InGaZnO4 (space group P2/m), aluminum substituting for zinc paired with a vacant zinc site (Al_Zn–Va_Zn), Ga and Zn ordered in rows, charge 0, spin 1/2, about C1 symmetry, nucleus: O with 3 In at 2.10 Å, 3.1 Å from the atom with the most spin
functional: HSE06
remark: this charge is never the stable one
p-projected spin magnetization within the atom's PAW sphere: 0.028 electrons

Lu/Ta co-doped tetragonal HfO2 (P42/nmc) with 6.25% Lu and 6.25% Ta on the cation sites, no applied stress, one SQS realization with cell contents Hf28Lu2Ta2O64
functional: r²SCAN+rVV10
remark: this method missed its lab check; the tetragonal cell is distorted, and is tetragonal only on average; functionals disagree widely
one third of the trace of the static dielectric tensor at fixed strain: 44.5
smallest principal component of the clamped static dielectric tensor: 19.4
median principal value of the static relative permittivity tensor, constant strain: 51.2
largest eigenvalue of the static dielectric tensor at fixed strain: 62.8

alpha-Al2O3 (space group R-3c), carbon substituting for aluminum paired with a vacant aluminum site (C_Al–Va_Al), charge +1, spin 3/2, about C1 symmetry, nucleus: O with 4 Al at 1.85 to 2.07 Å, 2.44 Å from the atom with the most spin
functional: HSE06
remark: a state with opposed spins is lower; the ground state is unsure
oxygen-17 hyperfine interaction tensor eigenvalue closest to zero: 0.60 MHz
principal component of A(¹⁷O) with the second-largest magnitude: 0.83 MHz
oxygen-17 hyperfine interaction tensor eigenvalue farthest from zero: -23.3 MHz
A_iso^core(¹⁷O): 6.72 MHz

orthorhombic Hf0.5Zr0.5O2 capacitor with TiN(111) electrodes, Zr atom (bonded to 5 O at 2.03 to 2.39 Å and 1 Ti at 3.63 Å; 2.7 Å into the orthorhombic Hf0.5Zr0.5O2 from the electrode's outer plane that the polarization points towards) in a stack
functional: LAK ΔSCF on r²SCAN geometries
remark: atoms' shifts narrowly missed their lab check; one small model of the interface; the stack's own moments are left out; a final state screened by an electron from the metal, up to 1 eV under the poorly screened one; the oxide's binding energies are probably too high
Zr 3d core-level shift relative to the free ZrF4 molecule (solid BE from EF, molecular BE from E_vac): -10.40 eV

isolated Cu atom dissolved interstitially in a-C:H (H atomic fraction 36%), charge state -1, ground-state site in each structural model, averaged over models
functional: r2SCAN
remark: this method missed its lab check; the glass is a bond-switching model
nearest-neighbor distance of Cu: 1.89 Å

organosilicate glass (SiCOH) with one methyl group to three Si (modelled as Si30C10O55H30), reaction Si-CH3 + HCl → Si-Cl + CH4 of one molecule with one Si-CH3 bond, at one 1.84 Å bond picked for a low product, with the attacked Si bonded to 3 O and 1 C, and the leaving C to 3 H and 1 Si at angles of 111°, 111° and 111° to the bond
functional: r²SCAN on r²SCAN+rVV10 geometries
remark: the same calculation in r2SCAN+rVV10 missed its lab check on reaction energies; the glass is a bond-switching model
reaction energy (relative to the gas-phase molecule and pristine glass, by-product in the gas phase, negative if exothermic): -1.04 eV

dissociative attachment of a free electron to CFBrI2 (gas phase, products CFBrI⁻ and I)
functional: ωB97M-V//ωB97X-D3(BJ)
remark: not checked against measurements
thermochemical threshold at 0 K: -0.62 eV

SiC (space group P63mc), titanium substituting for silicon at a (0001) quadruple Shockley-type stacking fault, (4,4) in Zhdanov notation,, 4H polytype, Zhdanov symbol read towards the Si-terminated face, charge state q = 0
functional: r²SCAN (VASP)
remark: not checked against measurements
segregation energy at the site closest to the fault plane (relative to the bulk cubic site, negative if bound): 0.103 eV
segregation energy E_seg from the bulk cubic (k) site to the most favourable site near the fault (negative for binding): 0.007 eV